Calculated properties

When an O atom (neighbours Zn at 1.90 Å (which has 4 O), Zn at 1.97 Å (4 O), Zn at 2.01 Å (4 O), In at 2.27 Å (6 O)) in amorphous InGaZnO4 cooled from the melt at 270 K/ps (defect-free quenched configuration #3, spectral broadening 1 eV, measured ZnO peak used as the energy calibration standard) is calculated with LAK with a full core hole on r²SCAN geometries (remark: such values missed their lab check; a learned potential made the glass), the leading-edge position of the O K-edge XAS at σ_abs = 0.25 Mb is 532.11 eV, the normalized first moment of the O K-edge XAS spectrum over 528–548 eV is 538.33 eV, the energy position of peak 1 of 3 in the O K-edge X-ray absorption near-edge structure is 534.0 eV, the energy of the 2nd of 3 maxima in the oxygen K-edge X-ray absorption spectrum is 538.8 eV and the photon energy at the 3rd of 3 O K-edge absorption maxima is 544.3 eV.